First-principles data

rhombohedral Al<sub>3</sub>InO<sub>6</sub> (space group R3) | DFT-HSE06 | computed bandgap 5.2 eV
ordered W0.5Mo0.5InAs(100) surface (space group #12), 9.3 Å film | DFT-PBE | density of states N(E) averaged over approximately E<sub>F</sub> ± 0.2 eV 0.743 states/eV per atom
hexagonal GeSiC<sub>2</sub> (space group P-6m2), Bi<sub>Ge</sub> defect, 1 out of 9 | rev-vdW-DF2 | substitution energy E<sub>sub</sub> 3.4 eV
trigonal ZnCd<sub>5</sub>S<sub>6</sub> (space group P3m1), neutral V<sub>S</sub> defect (site 3 of 6), 48-atom supercell, referenced to the pure elements | DFT-r2SCAN | energy of formation 3.2 eV
Mg4CdO5 (space group Immm) | DFT-PBE | ΔE<sub>f</sub> -2.3 eV per atom
triclinic Al<sub>5</sub>PAs<sub>4</sub> (space group P1), neutral As<sub>i</sub> defect, periodic cell with 30 atoms | DFT-PBE | total spin magnetic moment of the cell 1 μB | largest local magnetic moment (spin contribution) 0.220 μB
rhombohedral KO<sub>3</sub>Br (11-20) (space group R3m), 9.1 Å thick | DFT-PBE | surface energy per unit area 0.1 J/m^2
monoclinic In<sub>4</sub>Te<sub>2</sub>SeS (space group Cm) | PBEsol+D3 (remark: doubtful: the gap is so narrow that the bands may be inverted) | electron effective mass m* 0.08 mₑ
cubic Al<sub>4</sub>AsP<sub>3</sub> (space group P-43m) | GW (G₀W₀@PBE) | computed bandgap 1.9 eV
tetragonal Mn<sub>2</sub>Na<sub>2</sub>AsSb (space group P4mm) | SevenNet-l3i5 (machine-learned potential) (remark: not the ground state; doubtful: it relaxed to a cell whose proportions differ from the given one's by over 8%) | compression modulus 15 GPa
NiSi, (010) film, about 10 Å thick | PW91 | density of states N(E) averaged over approximately E<sub>F</sub> ± 0.2 eV 0.353 states/eV per atom
InAlN2 (space group P3m1), neutral Al interstitial, 36-atom cell | DFT-PBEsol | computed largest gap near E<sub>F</sub> 0.786 eV | computed energy gap between occupied and unoccupied states 0.000 eV [lab value: Al0.5In0.5N (alloy, wurtzite, P63mc): optical gap = 2.56 eV (film, sputtered on sapphire, degenerate n-type 10^20-10^21 cm-3, Burstein-Moss shifted)]